[WC] Ag12AuCu [#65] (remark: doubtful: it includes the strain energy of another functional's geometry): enthalpy of mixing ΔH_mix from the I4/mmm end members Ag6Cu and Ag6Au = 0.430 meV/atom